Simulation summary

r²SCAN predicts that a platinum atom occupying a cobalt lattice site (Pt_Co) in Co1 Ga3 Ni2 (P4/mmm) (1 out of 4) has an a-axis lattice constant of 2.937 Å, a cell parameter along the c axis of 8.463 Å, a mean distance between the dopant and its 8 nearest neighbours of 2.596 Å and a lattice volume change on a per-atom basis of 3.258 %.

r²SCAN gives a barium atom occupying a radium lattice site (Ba_Ra) in Mg1 Ra2 Sb2 (Ibam) (1 out of 12) an a-axis lattice constant of 7.615 Å, a b of 14.71 Å, a cell parameter along the c axis of 7.205 Å, a mean distance between the dopant and its 8 nearest neighbours of 3.688 Å and a lattice volume change on a per-atom basis of -0.517 %.

r²SCAN gives a tin atom occupying a silicon lattice site (Sn_Si) in beta-MoSi2 (P6222) (5.56% Sn-doped) an a-axis lattice constant of 4.627 Å, a cell parameter along the c axis of 6.629 Å, a mean distance between the dopant and its 10 nearest neighbours of 2.708 Å and a lattice volume change on a per-atom basis of 2.673 %.

r²SCAN gives La1 N3 Zn3 (P63/mmc) an a-axis lattice constant of 3.496 Å and a cell parameter along the c axis of 17.64 Å.

r²SCAN gives an antimony atom occupying a germanium lattice site (Sb_Ge) (site 6 of 9) in ordered Ge0.5625Si0.4375 (P3m1) (1 out of 27) an a-axis lattice constant of 3.943 Å, a cell parameter along the c axis of 25.83 Å, a mean distance between the dopant and its 4 nearest neighbours of 2.600 Å and a lattice volume change on a per-atom basis of 1.174 %.

r²SCAN gives C3 Mo1 Ta1 Ti1 (C2/m) an a-axis lattice constant of 5.371 Å, a b of 9.320 Å, a cell parameter along the c axis of 5.366 Å, a mass per unit volume of 9.465 g/cc, a mean nearest-neighbour (NN) spacing of 2.178 Å and a conventional unit cell angle β of 109.5 degrees.

r²SCAN predicts that an indium atom occupying a titanium lattice site (In_Ti) in Pd2 Ti1 (I4/mmm) (1 out of 9) has an a-axis lattice constant of 3.249 Å, a cell parameter along the c axis of 8.738 Å, a mean distance between the dopant and its 14 nearest neighbours of 2.925 Å and a lattice volume change on a per-atom basis of 1.008 %.

r²SCAN gives As1 La2 Te1 (P4/mmm) an a-axis lattice constant of 4.491 Å, a cell parameter along the c axis of 6.340 Å, a mass per unit volume of 6.239 g/cc, a mean nearest-neighbour (NN) spacing of 3.170 Å and a shortest interatomic distance of 3.170 Å.

r²SCAN predicts that a gallium atom occupying a boron lattice site (Ga_B) in B1 Nb1 Pt1 (Cmcm) (1 out of 10) has an a-axis lattice constant of 3.466 Å, a b of 14.01 Å, a cell parameter along the c axis of 3.218 Å, a mean distance between the dopant and its 2 nearest neighbours of 2.048 Å and a lattice volume change on a per-atom basis of 2.787 %.

r²SCAN gives Cd substituting for Na in RbNaS (P4/nmm) (1 in 8) an a-axis lattice constant of 4.693 Å, a cell parameter along the c axis of 7.652 Å, a mean distance between the dopant and its 4 nearest neighbours of 2.845 Å and a lattice volume change on a per-atom basis of 1.390 %.

r2SCAN+D3(BJ) predicts that Nb1 S8 Sn2 Zr1 (Pm) has an a-axis lattice constant of 6.427 Å, a b of 3.607 Å and a cell parameter along the c axis of 11.73 Å.

r²SCAN predicts that Al2 Ga5 In1 N8 (C222) has an a-axis lattice constant of 9.053 Å, a b of 9.057 Å and a cell parameter along the c axis of 4.525 Å.

r2SCAN+D3(BJ) predicts that Sb substituting for S (site 1 of 3) in orpiment (As2S3) (P21/c) (1 in 24) has an a-axis lattice constant of 4.320 Å, a b of 9.611 Å, a cell parameter along the c axis of 12.28 Å, a mean distance between the dopant and its 2 nearest neighbours of 2.680 Å and a lattice volume change on a per-atom basis of 1.321 %.

HSE06 gives a gallium atom occupying an indium lattice site (Ga_In) in orthorhombic LaInO3 (25% Ga-doped) an a-axis lattice constant of 5.853 Å, a b of 8.145 Å, a cell parameter along the c axis of 5.659 Å, a mean distance between the dopant and its 6 nearest neighbours of 2.032 Å and a lattice volume change on a per-atom basis of -3.620 %.

r²SCAN gives ordered Mg0.25Hg0.75Te (R3m) an a-axis lattice constant of 4.638 Å and a cell parameter along the c axis of 45.17 Å.

r2SCAN+rVV10 gives Cl1 I2 In1 Pb1 (Cmcm) an a-axis lattice constant of 4.587 Å, a b of 14.89 Å, a cell parameter along the c axis of 10.76 Å, a mass per unit volume of 5.521 g/cc, a mean nearest-neighbour (NN) spacing of 3.079 Å and an average layer-to-layer distance of 7.448 Å.

r²SCAN predicts that a manganese atom occupying a molybdenum lattice site (Mn_Mo) (next to 8 Mo) in Mo3 Nb1 (Fm-3m) (8.33% Mn-doped) has an a-axis lattice constant of 6.326 Å, a mean distance between the dopant and its 8 nearest neighbours of 2.719 Å and a lattice volume change on a per-atom basis of -1.962 %.

r²SCAN predicts that Al2 As3 Ga2 P1 (Pmm2) has an a-axis lattice constant of 3.978 Å, a b of 7.956 Å and a cell parameter along the c axis of 5.611 Å.

r²SCAN gives Ag substituting for Ir in TaIrSi (Pnma) (12.5% Ag) an a-axis lattice constant of 6.412 Å, a b of 3.776 Å, a cell parameter along the c axis of 7.327 Å, a mean distance between the dopant and its 4 nearest neighbours of 2.482 Å and a lattice volume change on a per-atom basis of 0.776 %.

r²SCAN gives Ag substituting for Zn in Ca3Pt7Zn2 (C2/m) (1 in 6) an a-axis lattice constant of 9.447 Å, a b of 5.453 Å, a cell parameter along the c axis of 9.071 Å, a mean distance between the dopant and its 6 nearest neighbours of 2.691 Å and a lattice volume change on a per-atom basis of 0.680 %.

r²SCAN gives Al1 Cu6 Y2 (P-3m1) an a-axis lattice constant of 5.427 Å and a cell parameter along the c axis of 5.620 Å.

r2SCAN+D3(BJ) predicts that InAt3 (C2/m) has an a-axis lattice constant of 7.484 Å, a b of 12.97 Å and a cell parameter along the c axis of 7.493 Å.

r²SCAN gives CaGaAl2 (Pnma) an a-axis lattice constant of 7.444 Å, a b of 4.135 Å, a cell parameter along the c axis of 11.32 Å, a mass per unit volume of 3.123 g/cc, a mean nearest-neighbour (NN) spacing of 2.680 Å and a shortest interatomic distance of 2.509 Å.

r²SCAN gives Ag1 Au3 La2 Sn4 (P-4m2) an a-axis lattice constant of 4.644 Å and a cell parameter along the c axis of 11.36 Å.